DFT results

compound  space group  case  theory  ionization potential [eV]
InAgRbCl$_6$  C2  (1 0 0) surface plane, thickness t = 13.8 Å  HSE06  6.6
NaBH$_4$  P4$_2$/nmc  (1 1 0) surface plane, thickness t = 9.0 Å  sX-LDA  7.9
ordered Cd$_{0.8}$Zn$_{0.2}$S$_{0.8}$Se$_{0.2}$  Imm2  (0 1 0) surface plane, thickness t = 4.1 Å  HSE06  6.4
Sr$_2$TeBr$_2$  R$\bar{3}$m  sheet, N = 2 layers  r²SCAN+D3(BJ)  6.1